DFT results

Task: estimate the LAK on r²SCAN geometries result for a Ga atom (bonded to 4 O at 1.81 to 1.90 Å) in amorphous In-Ga-Zn oxide (In:Ga:Zn = 1:2:1) (defect-free, quenched sample 5) (remark: such values missed their lab check; a learned potential made the glass).
Answer: ⁷¹Ga QCC (C_Q) 24.8 MHz